First-principles data

With r²SCAN+rVV10, we obtain for the etch step *Al + *OH + HF(g) + NH3(g) → *Al-F + H2O(g) + NH3(g) (HF turning OH into H2O, with NH3 as the proton's relay) on AlN(10-10), with one OH on each top Al and one H on each top N (0.93 nm² cell) (remark: the surface is metastable, as it has a lower form) a length of the new Al-F bond in the product of 1.68 Å.